1. GaNi2P (P2_1/c, No. 14): r2SCAN meta-GGA lightness in the CIE L*a*b* color space 78, CIE a* -1, b* value 5, chroma C* 6
2. Pd2MgLaP2 (P-3m1, No. 164): r2SCAN meta-GGA lightness in the CIE L*a*b* color space 65, CIE a* -4, b* value -2, chroma C* 4
3. Zr2TiGa (P4/mmm): r2SCAN meta-GGA lightness in the CIE L*a*b* color space 79, CIE a* 2, b* value 6, chroma C* 6
4. Ag2Zn2Al (C2/c): r2SCAN meta-GGA lightness in the CIE L*a*b* color space 84, CIE a* -1, b* value -5, chroma C* 5
5. In6Pd5 (Immm, No. 71): r2SCAN meta-GGA lightness in the CIE L*a*b* color space 77, CIE a* 1, b* value 4, chroma C* 4
6. Ga6La2Ba (P6/mmm, No. 191): r2SCAN meta-GGA lightness in the CIE L*a*b* color space 71, CIE a* -3, b* value -5, chroma C* 5
7. Ti4Mn3Ru (Pmmm): r2SCAN meta-GGA lightness in the CIE L*a*b* color space 76, CIE a* 1, b* value 1, chroma C* 1
8. Rh4NiY2B4 (Fmmm, No. 69): r2SCAN meta-GGA lightness in the CIE L*a*b* color space 77, CIE a* -1, b* value 10, chroma C* 10